[r²SCAN (VASP)] cubic carbon (C) (space group Fd-3m, #227), substitutional Zr on the C site at the (111) intrinsic stacking fault, charge state 0: Bader charge of Zr (on the site nearest the fault plane) = 1.9 e, shortest Zr-C distance (on the site nearest the fault plane) = 1.930 Å, displacement of Zr off its site (on the site nearest the fault plane) = 0.01 Å, Bader charge of Zr (far from the fault) = 1.8 e, shortest Zr-C distance (far from the fault) = 1.886 Å, displacement of Zr off its site (far from the fault) = 0.45 Å
[hybrid DFT (HSE06)] monoclinic zirconium oxide, Y_{Zr}–H_{i} center, energetically preferred configuration in each charge state (remark: not checked against measurements): relaxation volume (charge 0) = 6.6 Å³, slope of the formation energy with tensile biaxial strain in the (001) plane (charge 0) = -155 meV/%, slope of the formation energy with tensile strain under uniaxial stress along [100] (charge 0) = -43 meV/%
[DFT-PBEsol] OH-terminated α-cristobalite SiO2(101) with 4.9 single Si-OH groups per nm², band of the O-H stretch of weakly hydrogen-bonded OH bonded to Al and Si (one mode per cell) at the reacting site after the step O-SiMe3* + AlMe2(OiPr) → O-AlMe(OiPr)* + SiMe4 (earlier: SiMe3(NMe2) binds at O-H and loses NMe2 as HNMe2), 1.6 nm² surface cell (remark: not checked against measurements; the product may have lower forms): infrared intensity (per cell, field normal to the surface) = 0.3 km/mol
[rev-vdW-DF2] Si2Cl6 on Ni/Si-terminated NiSi(111) with 0.6 iPr-dad nm⁻² preadsorbed, 1.54 nm² cell, iPr-dad: 1,4-diisopropyl-1,4-diazabutadiene (remark: this method missed its lab check on clean surfaces; the clean surface's cell may differ in width): change in adsorption energy from the clean surface (positive if weaker) = -0.12 eV
[r²SCAN+rVV10 with HSE06 band edges] stibnite antimony(III) sulfide (space group Pnma, #62), C_{S}, 4c Wyckoff site, 3-fold coordinated by antimony at 2.72 Å on average, optimal growth conditions for incorporation, carbon and sulfur chemical potentials of 0 and -0.53 eV relative to the pure elements (remark: not checked against measurements): formation energy with Fermi level at valence band top (charge +5) = -0.10 eV, formation energy with Fermi level at valence band top (charge +4) = 0.45 eV, formation energy with Fermi level at valence band top (charge +3) = 1.34 eV, formation energy with Fermi level at valence band top (charge +2) = 1.76 eV, formation energy with Fermi level at valence band top (charge +1) = 3.22 eV, formation energy with Fermi level at valence band top (charge 0) = 3.60 eV
[r²SCAN molecular dynamics] HfO2(-111) (monoclinic), bare then modified, O ⟶ 2 Cl at 0.8 nm⁻², recoil ejection of Hf from the surface, surface-normal outward recoil, E_r = 25.53 eV, Hf with 5 Hf-O / 2 Hf-Cl bonds to the surface, 1.77 Å below the topmost atom, lateral cell 1.31 nm², 0 K, one trajectory: gain in potential energy (at 107.06 fs) = 14.76 eV, gain in potential energy (at 143.96 fs) = 14.44 eV, gain in potential energy (at 184.58 fs) = 15.09 eV
[PBEsol on HSE06 geometries] aluminum nitride (AlN), Mg_{Al}–V_{N} center, charge +1, spin 1/2, about Cs symmetry, nucleus: Mg with 3 N at 1.99 to 2.01 Å, part of the defect, 3.33 Å from the atom with the most spin: quadrupole coupling eQVzz/h of ²⁵Mg = 22.8 MHz, net spin on the atom (in its Voronoi cell) = 0.145 electrons
[HSE06-D3(BJ)//r²SCAN+rVV10 with a ωB97M-V cluster correction] Si0.5Ge0.5(100)-2×1 with one H saturating the dangling bond of each dimer atom, etch step (*Ge)(*Si)Ge(OH)2 + H2O(g) → (*Si)Ge(OH)3 + *GeH (H2O breaking the Ge-Ge back bond; once the site has reacted with 1 H2O), the Ge whose 2.44 Å bond is severed, initially bonded to O (1.79, 1.80 Å), Si (2.40 Å) and Ge (2.44 Å), simulation cell of 1.22 nm² (remark: not checked against measurements; one random arrangement of the alloy): adsorption energy before reaction (negative if bound) = -0.46 eV, reaction energy (from the separated reactants to the product) = 0.24 eV
[DD-r²SCAN] tetragonal hafnium orthosilicate (HfSiO4) (space group I4_1/amd, #141), La_{Hf}, total spin moment of 1 μB in the 0 charge state and 0 μB in the -1 charge state (remark: such values missed their lab check): vertical emission energy if radiative (electron capture at charge 0) = 5.59 eV, vertical photoionization energy (electron release from charge -1) = 8.32 eV, vertical emission energy if radiative (hole capture at charge -1) = 0.26 eV, vertical photoionization energy (hole release from charge 0) = 3.00 eV
[RPBE] Zn solute at the Σ5(310)[001] STGB in fcc Ir, solute coverage of one atom per 0.94 nm² (remark: only its sign in r2SCAN was checked against measurements): Rice-Wang change in the work of separation per solute atom (negative if embrittling) (solute left where the cleavage finds it) = -0.40 eV
[r²SCAN ΔSCF on r²SCAN+rVV10 geometries] pristine copper (111) substrate, F atom (bonded to Ga) of intact adsorbed GaF3, adsorbed at a surface density of 1.14 × 10¹⁴ per cm² (remark: its lab check passed, but had no case like this): core-level F 1s binding energy (from the Fermi level, calibrated to one measured line) = 683.14 eV
[hybrid DFT (HSE06)] cubic magnesium zinc selenide MgZn7Se8 (space group F-43m, #216), Hf_{Zn}, chemically ordered alloy, 4b site, 4 Se neighbors, mean bond length 2.47 Å: distance from the Hf atom to its nearest neighbour, Se (charge +2) = 2.52 Å, displacement of the Hf atom from the lattice site (charge +2) = 0.03 Å, distance from the Hf atom to its nearest neighbour, Se (charge +1) = 2.58 Å, displacement of the Hf atom from the lattice site (charge +1) = 0.01 Å
[HISS] bixbyite indium sesquioxide (space group Ia-3, #206), C_{O}, M_tot = 1 μ_B at q = +5, M_tot = 0 μ_B at q = +4, metastable state at q = +4 (remark: it has rearranged away from the named sites; one charge is never the lowest (negative U); the same atoms are lower as another defect; an unsure charge correction; from an extrapolated curve; such barriers missed their lab check, and real ones can be far lower): Marcus capture barrier (electron capture at charge +5) = 0.13 eV
[DFT (LDA)] C:HfO2 (antipolar Pbca, C on 1.56% of anion sites, compensating V_O on 1.56% of O sites), Hf32CO62 supercell, zero stress (remark: not checked against measurements): theoretical band gap (counting any defect levels) = 2.23 eV
[HISS] an O vacancy near the interface of amorphous Al2O3 on monolayer WSe2, 1.7 Å into the amorphous Al2O3 from interface 1, total charge 0, reaction: the O vacancy + H2 → 2 H on its cations (remark: one path at one site in one model; an end point may not be fully relaxed; may include a change elsewhere in the stack; not checked against measurements): energy of the initial state relative to the neutral site alone and H2 in the gas = 0.43 eV, energy of the transition state relative to the neutral site alone and H2 in the gas = 1.59 eV, energy of the final state relative to the neutral site alone and H2 in the gas = -0.32 eV
[r²SCAN+rVV10] hydroxylated rutile SnO2(110), with 4.7 terminal OH and 4.7 bridging OH per nm², reaction O-InEt2* + H2O → O-InEt(OH)* + C2H6 (co-reactant's ligand exchange; following O-H* + InEt3 → O-InEt2* + C2H6; the grafted In is bonded to one O and one OH of the surface), 1.29 nm² cell (remark: this method missed its lab check on barriers; a higher saddle may lie on the way; sensitive to the slab's thickness): activation barrier (from the adsorbed state) = 0.93 eV, transition-state energy (relative to the separated reactants) = 0.13 eV, reverse barrier (from an intermediate) = 1.78 eV
[PBE0-D3(BJ)/SMD//B3LYP-D4] HF-assisted H2O2 oxidation of the Si–H bond in Si(SiH3)3-H in water (Si cluster model), 3 additional explicit water molecules, 1 M preassociated etchant, single-step oxidation (remark: this method missed its lab check): Gibbs energy of the transition state relative to the separated reactants (Si-O forms, H-O forms, Si-H breaks, O-O breaks and 4 H transfers, 25 °C) = 131.3 kJ/mol
[G0W0@ωB97X-D3(BJ)//ωB97X-D3(BJ)] gaseous PdH(hfac), name: (hexafluoroacetylacetonato)hydridopalladium (remark: not checked against measurements): binding energy of occupied level 25 (counted from the highest, with levels of like energy grouped) = 25.7 eV, binding energy of occupied level 26 (counted from the highest, with levels of like energy grouped) = 32.9 eV, binding energy of occupied level 27 (counted from the highest, with levels of like energy grouped) = 38.3 eV, binding energy of occupied level 28 (counted from the highest, with levels of like energy grouped) = 41.1 eV
[r²SCAN with a full core hole] amorphous ternary oxide containing gallium and zinc in a mole ratio of 1 to 1, O atom (neighbours Ga at 1.83 Å (which has 4 O), Zn at 1.92 Å (3 O), Zn at 1.92 Å (4 O); 2.86 Å from the defect) at an O vacancy (charge 0; the missing O was bonded to 1 Ga and 2 Zn; nearest metals Ga at 1.5 Å, Zn at 1.6 Å, Zn at 1.7 Å, Zn at 3.5 Å and Zn at 3.6 Å), smeared by 1 eV, energy axis anchored to the peak position measured for ZnO (remark: not checked against measurements; a learned potential made the glass): peak cross-section of the O K-edge absorption (1st of 4 peaks) = 0.99 Mb, peak cross-section of the O K-edge absorption (2nd of 4 peaks) = 0.84 Mb, peak cross-section of the O K-edge absorption (3rd of 4 peaks) = 0.81 Mb, peak cross-section of the O K-edge absorption (4th of 4 peaks) = 0.53 Mb
[ωB97M-V without VV10//ωB97X-D3(BJ)] gaseous Ti(NHMe)(NMe2)3, name: tris(dimethylamido)(methylamido)titanium (remark: not checked against measurements): mean static electronic polarizability = 25.4 Å³
[DFT (r2SCAN)] amorphous ternary oxide containing indium and zinc in a mole ratio of 5 to 1, In atom (bonded to 6 O; 3.45 Å from the defect) at interstitial H (charge +1; as a hydroxyl; nearest metals In at 2.6 Å, In at 2.7 Å, In at 2.8 Å, In at 2.9 Å and In at 3.1 Å) (remark: such values missed their lab check, which had only other elements; a learned potential made the glass): quadrupole coupling C_Q of ¹¹⁵In = 102 MHz, field-gradient asymmetry η = 0.28
[LAK on r²SCAN geometries] amorphous ternary oxide containing indium and gallium in a mole ratio of 1 to 1, Ga atom (neighbours O at 1.86, 1.88, 1.89, 1.97 and 1.98 Å; nearest metal Ga at 2.88 Å; 3.97 Å from the defect) at an O vacancy (charge +2; the missing O was bonded to 2 In and 1 Ga; nearest metals In at 2.1 Å, In at 2.7 Å, Ga at 3.0 Å, Ga at 3.0 Å and Ga at 3.2 Å) (remark: such values missed their lab check; a learned potential made the glass; includes a lasting rearrangement of the glass): quadrupole coupling C_Q of ⁷¹Ga = 11.1 MHz, field-gradient asymmetry η = 0.84
[PBEsol on r²SCAN geometries] cubic gallium antimonide (GaSb) (space group F-43m, #216), Sb PKA, struck atom bonded to 4 Ga, 15.7 eV transferred, single event, 144 atoms per cell, 0 K, initial momentum along [0.17 -1 0.01], 48° off the direction to a bonded atom, Ga lying 4.8 Å downrange at a lateral offset of 1.8 Å (remark: not checked against measurements): potential energy over the perfect crystal's (at the trajectory's highest frame) = 11.01 eV
[harmonic transition-state theory on RPBE//rev-vdW-DF2] dissociation of Ru(CO)5* into Ru(CO)4* and CO* on the Ru(0001) surface precovered with CO at 7.5 nm⁻², supercell area of 1.59 nm² (remark: the saddle has no imaginary mode on a rigid slab; may be too fast, as any rise to the separated fragments isn't counted): log10 of the reaction probability per collision from the gas (300 °C, if the layer doesn't block it) = -8.7